| compound | space group | system | theory | remark | result |
|---|---|---|---|---|---|
| HZO | Pc, No. 7 | chromium interstitial migration, an ordered alloy, path: the lowest for long-range travel along one line, charge +3 | HSE | a rival form or path lies close; the supercell may bias an open shell's anisotropy; not checked against measurements | ∂E_m/∂ε_biax in the (001) plane, tensile strain positive 80 meV/%; dE_m/dε (uniaxial stress ∥ [100], tensile ε > 0) 64 meV/% |
| wurtzite ZnO | P63mc | Ni migration by the vacancy mechanism, path: the lowest for long-range travel within one plane, on Zn's site, paired with a vacancy of Zn, charge -2 | HSE | a rival form or path lies close; the supercell may bias an open shell's anisotropy; not checked against measurements | ∂E_m/∂ε_biax in the (001) plane, tensile strain positive 74 meV/%; min. dE_m/dε over orientations (uniaxial stress ∥ [100], tensile ε > 0) -11 meV/%; highest change in migration barrier per unit tensile strain over all orientations, uniaxial stress along [100] 85 meV/% |
| monoclinic gallium oxide | - | iron interstitial migration, path: the lowest for long-range travel along one line, charge +3 | r²SCAN | a rival form or path lies close; the supercell may bias an open shell's anisotropy; not checked against measurements | ∂E_m/∂ε_biax in the (001) plane, tensile strain positive -28 meV/%; dE_m/dε (uniaxial stress ∥ [100], tensile ε > 0) 1 meV/% |
| gallium nitride | - | iron interstitial migration, path: the lowest for long-range travel within one plane, charge +2 | r²SCAN | the supercell may bias an open shell's anisotropy; not checked against measurements | ∂E_m/∂ε_biax in the (001) plane, tensile strain positive -6 meV/%; min. dE_m/dε over orientations (uniaxial stress ∥ [100], tensile ε > 0) -13 meV/%; highest change in migration barrier per unit tensile strain over all orientations, uniaxial stress along [100] 12 meV/% |
| monoclinic HfO2 | P21/c | Mo migration by the interstitial mechanism, path: the lowest for long-range travel along one line, charge +2 | GGA-PBEsol | a rival form or path lies close; the supercell may bias an open shell's anisotropy; not checked against measurements | ∂E_m/∂ε_biax in the (001) plane, tensile strain positive -167 meV/%; dE_m/dε (uniaxial stress ∥ [100], tensile ε > 0) -107 meV/% |
| rutile germanium dioxide | - | manganese interstitial migration, path: the lowest for long-range travel along one line, charge +3 | HSE | the supercell may bias an open shell's anisotropy; not checked against measurements | ∂E_m/∂ε_biax in the (001) plane, tensile strain positive -65 meV/%; dE_m/dε (uniaxial stress ∥ [100], tensile ε > 0) -18 meV/% |
| monoclinic zirconia | - | chromium interstitial migration, path: the lowest for long-range travel along one line, charge +3 | r²SCAN | a rival form or path lies close; the supercell may bias an open shell's anisotropy; not checked against measurements | ∂E_m/∂ε_biax in the (001) plane, tensile strain positive -70 meV/%; dE_m/dε (uniaxial stress ∥ [100], tensile ε > 0) 43 meV/% |
| hexagonal La2O3 | P-3m1 | Ru migration by the interstitial mechanism, path: the lowest for long-range travel within one plane, charge +1 | HSE | the supercell may bias an open shell's anisotropy; not checked against measurements | ∂E_m/∂ε_biax in the (001) plane, tensile strain positive -61 meV/%; min. dE_m/dε over orientations (uniaxial stress ∥ [100], tensile ε > 0) -68 meV/%; highest change in migration barrier per unit tensile strain over all orientations, uniaxial stress along [100] 32 meV/% |
| aluminum nitride | - | tantalum interstitial migration, path: the lowest for long-range travel within one plane, charge +2 | HSE | the supercell may bias an open shell's anisotropy; not checked against measurements | ∂E_m/∂ε_biax in the (001) plane, tensile strain positive -33 meV/%; min. dE_m/dε over orientations (uniaxial stress ∥ [100], tensile ε > 0) -80 meV/%; highest change in migration barrier per unit tensile strain over all orientations, uniaxial stress along [100] 46 meV/% |
| 4H-silicon carbide | - | vacancy-mediated nitrogen diffusion on the carbon sublattice, path: the lowest for long-range travel within one plane, charge +2 | r²SCAN | a rival form or path lies close; the pair may not be bound; the supercell may bias an open shell's anisotropy; not checked against measurements | ∂E_m/∂ε_biax in the (001) plane, tensile strain positive -66 meV/%; min. dE_m/dε over orientations (uniaxial stress ∥ [100], tensile ε > 0) -50 meV/%; highest change in migration barrier per unit tensile strain over all orientations, uniaxial stress along [100] 12 meV/% |
| cubic indium oxide | - | copper interstitial migration, path: the lowest for long-range travel, charge +2 | GGA-PBEsol | a rival form or path lies close; the supercell may bias an open shell's anisotropy; not checked against measurements | dE_m/dε for in-plane biaxial strain, (001) plane (ε > 0 in tension, min. over orientations) -58 meV/%; rate of change of the diffusion barrier with equibiaxial tensile strain in the (001) plane, highest value over orientations -25 meV/%; min. dE_m/dε over orientations (uniaxial stress ∥ [110], tensile ε > 0) -37 meV/%; highest change in migration barrier per unit tensile strain over all orientations, uniaxial stress along [110] 0 meV/% |
| disilicon dinitride oxide | Cmc21, No. 36 | titanium interstitial migration, path: the lowest for long-range travel along one line, charge +2 | GGA-PBEsol | a rival form or path lies close; the supercell may bias an open shell's anisotropy; not checked against measurements | ∂E_m/∂ε_biax in the (001) plane, tensile strain positive -121 meV/%; dE_m/dε (uniaxial stress ∥ [100], tensile ε > 0) 0 meV/% |